First-principles data

When C3H5N7O7 [Pc] is calculated with r2SCAN+rVV10, the electrons per atom (filled shells, N 2p) is 2.6 and the band centre from the valence band top (filled shells, N 2p) is -6.38 eV. We ran r2SCAN+rVV10 on GeSe3Te4Y8 [R-3m, No. 166] and found that its volume is 26.6 Å³ per atom. When CeEuNi2Sn4 [Amm2, No. 38] is calculated with r2SCAN, the states at the Fermi level per eV per atom of its element (Sn 5p) is 0.27. When Na2AsS2 [C2/m] is calculated with r2SCAN, the permittivity at 633 nm (ε1) is 3.2 and the permittivity at 633 nm (ε2) is 0.29.